Computed values

Task: estimate the r²SCAN+rVV10 result for the reaction O-GaMe2* + AcOH → O-GaMe(OAc)* + CH4 (co-reactant's ligand exchange; following O-H* + GaMe3 → O-GaMe2* + CH4; the grafted Ga is bonded to one O and one OH of the surface) on α-cristobalite SiO₂(101) with a single-silanol density of 4.9 nm⁻² (in-plane supercell area of 1.63 nm²) (remark: charges from the smooth valence density).
Answer: Bader charge QB (reacting Ga, TS) 1.59 e, Bader charge QB (reacting C, TS) -0.55 e and Bader charge QB (reacting H, TS) 0.45 e

Task: estimate the PBEsol ΔSCF on r²SCAN+rVV10 geometries result for an O atom (bonded to H and C; accepting an H bond from O, donating an H bond to O) of intact adsorbed hexafluoroacetylacetone (enol) on hydroxylated monoclinic HfO2(-111), with 2.3 terminal OH, 2.3 bridging OH and 2.3 H2O per nm² (coverage 0.76 per nm²) (remark: its lab check passed, but had no case like this; at best metastable, as a reacted form is lower; a bond of the surface opens).
Answer: BE(O 1s) relative to E_vac of the surface prior to adsorption (single-line experimental calibration) 537.58 eV and XPS chemical shift of O 1s from the substrate component 2.69 eV

Task: estimate the DFT-HSE06 result for B_N in zinc-blende boron nitride (total magnetization (μB): 1 for q = +1, 2 for q = 0) (remark: the spin is unsure).
Answer: total mass-weighted distortion ΔQ (+1/0) 0.99 amu^½ Å and largest atomic displacement between the +1 and 0 charge states 0.22 Å

Task: estimate the DFT-HSE06 result for Si_Al-Y_Al in α-aluminum oxide (R3̄c) (charge 0, spin 1/2, about C3 symmetry, nucleus: Al with 6 O at 1.77 to 2.11 Å, 2.91 Å from the atom with the most spin, mean of 3 alike) (remark: this charge is never the stable one; the isotropic part lacks core polarization).
Answer: isotropic component of the aluminum-27 hyperfine interaction -3.88 MHz and ²⁷Al anisotropic hyperfine constant b (A∥ = a + 2b) 0.56 MHz

Q: What does r²SCAN+rVV10 give for a loss peak (mostly the O-H stretch of OH bonded to two Zn) in the infrared difference spectrum (after less before, reacting groups only, field normal to the surface, 20 cm-1 line width) of the step O-H* + MoO2Cl2 → O-MoO2Cl* + HCl on amorphous InGaZnO4 with 6.9 OH per nm² (1.2 nm² cell) (remark: not checked against measurements; one small patch, and a learned potential made the glass; the product may have lower forms)?
A: The IR intensity loss per cell (equivalent single line of the same peak height) is 22 km/mol.

Q: What does HSE06-D3(BJ)//r²SCAN+rVV10 give for the reaction O-H* + SiH3(NiPr2) → O-SiH3* + HNiPr2 (first ligand exchange) on Si(111), with one OH on each top Si atom (in-plane supercell area of 1.15 nm²) (remark: r2SCAN+rVV10 missed its lab check on barriers)?
A: The forward barrier from the adsorbed state is 0.39 eV, the ETS relative to the separated reactants is -0.17 eV, the backward activation energy from the adsorbed product complex is 0.96 eV and the effective activation barrier E_eff (maximum height of any state above any preceding state, desorption included) is 0.39 eV.